TbAl2Si2 in P-3m1 by HISS (remark: doubtful: the run may have ended in a false, metastable or unconverged electronic or spin state) → net magnetic moment μ 1.1 μ_B/atom
Fe4Al3Si in P4/mmm, (110) surface, 9.9 Å film by DFT (PBEsol) → net magnetic moment μ 0.5 μ_B/atom
Zr3Fe2Au, film with its surfaces parallel to the (101) planes, ca. 9 Å thick, in the ordered crystal's own setting, outermost Fe sites occupied by Co by DFT (r2SCAN) → net magnetic moment μ 0.3 μ_B/atom
Mn2CoZn in F-43m, (110) surface, film 4.0 angstroms in thickness by PBEsol+SOC → net magnetic moment μ 2.2 μ_B/atom
NiCu in P63/mmc, (10-10) surface, film 6.4 angstroms in thickness by DFT (PBEsol) → net magnetic moment μ 0.2 μ_B/atom
Nb2Fe in I4/mmm, (100) surface, film 4.7 angstroms in thickness by DFT (PBEsol) → net magnetic moment μ 0.5 μ_B/atom
EuIrPt in Imma by DFT (PBEsol) → net magnetic moment μ 2.2 μ_B/atom
Cr2Pd2AgAu3 in Fmmm by DFT (r2SCAN) → net magnetic moment μ 1.1 μ_B/atom
Ti4NbGa3 in I4/mcm by hybrid DFT (HSE06) → net magnetic moment μ 0.4 μ_B/atom
Fe3Co3Pt2Ni2 in P4mm, (110) surface, film 5.9 angstroms in thickness by DFT (PBEsol) → net magnetic moment μ 1.6 μ_B/atom
Tm, film with its surfaces parallel to the (001) planes, around 8 angstroms thick, outermost thulium swapped out for yttrium by PBEsol+U (remark: doubtful) → net magnetic moment μ 0.3 μ_B/atom
FeRuCoNi in Fmmm by HISS → net magnetic moment μ 1.9 μ_B/atom
RhCo8 in I4/mmm by DFT (r2SCAN) → net magnetic moment μ 1.8 μ_B/atom
MnPSe4 in C2/m, sheet, 1 layer by hybrid DFT (HSE06) → net magnetic moment μ 0.4 μ_B/atom
CoPtNi2 in I4/mmm, (100) surface, film 9.0 angstroms in thickness by DFT (PBEsol) → net magnetic moment μ 0.9 μ_B/atom
CoPtF6 in R-3, (10-10) surface, 7.2 Å film by HISS → net magnetic moment μ 0.5 μ_B/atom
VRhAs, film with its surfaces parallel to the (100) planes, around 12 angstroms thick, outermost arsenic swapped out for bismuth by DFT (PBEsol) → net magnetic moment μ 0.0 μ_B/atom
VSnSSe3 in Pm, sheet, 1 layer by DFT (r2SCAN) → net magnetic moment μ 0.2 μ_B/atom
ScCoPdAl in F-43m by mBEEF → net magnetic moment μ 0.3 μ_B/atom
CsAgRuBr5Cl in P1 by hybrid DFT (HSE06) → net magnetic moment μ 0.2 μ_B/atom
CrNiP in Pnma, (001) surface, film 6.7 angstroms in thickness by hybrid DFT (HSE06) (remark: not the ground state) → net magnetic moment μ 1.0 μ_B/atom
MnFeGa in I4mm, (110) surface, 7.3 Å film by DFT (r2SCAN) → net magnetic moment μ 2.2 μ_B/atom
elpasolite Rb2NaNiF6, (110) surface, film 5.9 angstroms in thickness by hybrid DFT (HSE06) → net magnetic moment μ 0.1 μ_B/atom
NaBa2RuO6, (110) film, about 12 Å thick, with N for the outermost O by hybrid DFT (HSE06) → net magnetic moment μ 0.0 μ_B/atom